First-principles data

Compound	Symmetry	System	Theory	Remark	Result	expt.
rhombohedral AlGeTe	R-3m, #166	scheme: MBD-FI, parts: layers	HSE06+TS	-	exfoliation energy from HSE06 with the Tkatchenko–Scheffler correction 18.3 meV/Å^2	-
tetragonal niobium selenide (NbSe4)	P4/mcc, #124	(110) slab	DFT (r2SCAN)	-	surface energy 0.03 J/m^2	-
orthorhombic intermetallic NdFeRu (001)	Imma, #74	-	DFT (r2SCAN)	-	work function 3.10 eV	-
tetragonal magnesium germanium diarsenide	I-42d, #122	-	DFT (r2SCAN)	the crystal is unstable	energy required to release solid arsenic -0.02 eV per As atom	-
cubic stannous telluride	-	-	hybrid DFT (HSE06)	-	theoretical direct gap Eg^dir 0.17 eV	band gap 0.3 eV (0 K)
orthorhombic magnesium platinum oxide (MgPt3O6)	Cmmm, #65	-	the RPA on formation and cohesion (on r2SCAN's orbitals)	-	ΔEf^RPA -1.06 eV per atom; RPA atomization energy per atom 4.35 eV per atom	-
orthorhombic cupric telluride	-	-	r2SCAN+rVV10	-	crystallographic density Dx 6.99 g/cc; cohesive energy 3.39 eV per atom; Fermi-level density of states 0.355 per eV per atom	density 7.09 g/cm³ (orthorhombic, 298 K), cohesive energy 578 kJ/mol, or 3 eV per atom (heats of formation)
tetragonal intermetallic MnGaAl2	I4/mmm, #139	-	DFT (r2SCAN)	-	net magnetic moment μ 0.00 μ_B/atom	-